Calculated properties

Calculations on P on Al's site in Al2AsP (space group P-4m2) (in the growth that favours it most) with r²SCAN with HSE06 band edges yield an E_f(q = +2, E_F = E_VBM) of -0.06 eV, an E_f(q = +1, E_F = E_VBM) of 0.89 eV, an E_f(q = 0, E_F = E_VBM) of 2.25 eV, an E_f(q = -1, E_F = E_VBM) of 4.36 eV and an E_f(q = -2, E_F = E_VBM) of 6.85 eV.
Calculations on B on Si's site in Ba2Si (space group Pnma) with r²SCAN with HSE06 band edges (remark: further charges may be stable) yield a no. of unpaired e⁻ (charge +2) of 1.
With r²SCAN+rVV10, we obtain for the (112) surface of SrBiSe2F (space group P4/nmm) (ending in SrSe over Bi) a calculated electronic band gap of the surface of 0.84 eV.
Calculations on substitutional N on the S site in orthorhombic BiPS4 (bismuth tetrathiophosphate) (space group #73) (Wyckoff position 16f (0.07, 0.0, 0.66), at the chemical potential limit most favorable to the defect) with r²SCAN+rVV10 with HSE06 band edges yield a defect formation enthalpy with the Fermi energy at midgap of 2.07 eV.
Calculations on a Ti self-interstitial in tetragonal TiBa4Sb4 (space group #137) (defect formation energy minimized over growth conditions) with r²SCAN+rVV10 with HSE06 band edges yield a defect formation enthalpy with the Fermi energy at midgap of 1.46 eV.
With DD-RSH-CAM, we obtain for N vacancy in Ca3BN3 (space group P4/mmm) (site 1c at 0.5 0.5 0) (remark: further charges may be stable) a (2+/+) defect level above the top of the valence band of 1.15 eV, a (2+/+) defect level below the bottom of the conduction band of 0.61 eV and a donor ionization energy (+/0) of 0.02 eV.
With r2SCAN meta-GGA, we obtain for beta-protactinium hydride a calculated electronic band gap E_g with SOC included of 0.00 eV.
With r²SCAN with HSE06 band edges, we obtain for a La self-interstitial in orthorhombic Zn2La2O5 (space group #62) (remark: further charges may be stable) a no. of unpaired e⁻ (charge +3) of 0.00 and a no. of unpaired e⁻ (charge +2) of 1.
With r²SCAN+rVV10 with HSE06 band edges, we obtain for substitutional Si on the Al site in orthorhombic AlAuSe2 (space group #72) a no. of unpaired e⁻ (charge +1) of 0.00, a no. of unpaired e⁻ (charge 0) of 1 and a no. of unpaired e⁻ (charge -1) of 0.00.
Calculations on a dilute Ti solute in ε-Cu3Sn (space group Pmmn) with r2SCAN meta-GGA (remark: it replaces Cu; with a chemical potential of 0.0 eV for the replaced atom) yield an enthalpy of solution from the pure element of -0.03 eV.
Calculations on the random-alloy phase of (Bi0.75La0.25)2O2Te (space group #139) with r2SCAN meta-GGA yield a mean atomic volume of 20.9 Å³/atom.
With r²SCAN+rVV10 with HSE06 band edges, we obtain for substitutional C on the As site in rhombohedral LaSrAsSe (space group #160) an E_ZPL (hole capture, initial charge -1) of 0.68 eV, a Franck-Condon shift d_FC for capture of a hole by a center of charge -1 of 0.39 eV, a mean phonon energy E_ph for capture of a hole by the -1 charge state of 24 meV, a lower limit on the Huang–Rhys factor for hole capture by a center of charge -1 of 16.3 and a ΔE_b (classical, nonradiative hole capture, q = -1) of 0.05 eV.
Calculations on the random-alloy phase of Zr0.5Hf0.5O2 (space group #14) with r2SCAN meta-GGA yield a mean atomic volume of 11.7 Å³/atom.
Calculations on an O self-interstitial in monoclinic K2OHBr (space group #11) with r²SCAN with HSE06 band edges yield an E_ZPL (hole capture, initial charge -1) of 3.74 eV and a Franck-Condon shift d_FC for capture of a hole by a center of charge -1 of 3.18 eV.
With r²SCAN+rVV10, we obtain for monoclinic TcTlBr6 (space group #12) an energy above the hull (EAH) of 59 meV atom⁻¹, a cohesive energy of the solid of 2.82 eV atom⁻¹, a crystallographic density D_x of 5.37 g cm⁻³ and a ΔH_f (incl. SOC) of -0.564 eV atom⁻¹.
With HSE06 hybrid DFT, we obtain for the (010) surface of RbNTeO3F4 (space group P-1) (ending in F over F and O, from the bulk band edges) a VBM depth below vacuum of 8.50 eV.
With HSE06 hybrid DFT, we obtain for the (010) orthorhombic SnSr2S4 surface (space group #40) (outermost layer a half layer of Sr, subsurface S, from the bulk band edges) an E_vac − E_CBM of 1.73 eV.
With r2SCAN meta-GGA, we obtain for the (21-30) 2H-copper aluminum dioxide surface (outermost layer CuO2, subsurface 2 Al) a shift of the outer Cu atoms toward the vacuum, relative to the slab midplane of -0.05 Å and a shift of the outer O atoms toward the vacuum, relative to the slab midplane of 0.00 Å.
With HSE06 hybrid DFT, we obtain for V vacancy in brannerite-type ZnV2O6 (space group C2/m) (remark: further charges may be stable) a (+/0) defect level above the top of the valence band of 1.53 eV, a donor ionization energy (+/0) of 2.45 eV, an acceptor ionization energy (0/-) of 1.61 eV, a (0/-) defect level below the bottom of the conduction band of 2.37 eV, a (-/5-) defect level above the top of the valence band of 2.69 eV and a (-/5-) defect level below the bottom of the conduction band of 1.29 eV.
Calculations on Ca on Sr's site in SrCa3Ge2 (space group Pmc21) (in the growth that favours it most) with r²SCAN with HSE06 band edges yield an E_f(q = 0, E_F = E_VBM) of -0.01 eV.
With HSE06 hybrid DFT, we obtain for the (001) orthorhombic CuYS2 surface (space group #62) (outermost layer Cu, subsurface a half layer of S and 2 Y, from the bulk band edges) an E_vac − E_CBM of 3.45 eV.
Calculations on substitutional Zr on the La site in monoclinic CuLaS2 (space group #14) with HSE06 hybrid DFT (remark: further charges may be stable) yield a (+/0) defect level above the top of the valence band of 1.70 eV and a donor ionization energy (+/0) of 0.49 eV.
Calculations on the (110) surface of Ba2RuF8 (space group C2/m) (ending in F over Ba, from the bulk band edges) with r2SCAN meta-GGA yield a VBM depth below vacuum of 5.29 eV.
Calculations on the (101) orthorhombic YPS surface (space group #62) (outermost layer Y, subsurface Y and S, from the bulk band edges) with r2SCAN meta-GGA yield an E_vac − E_CBM of 3.58 eV.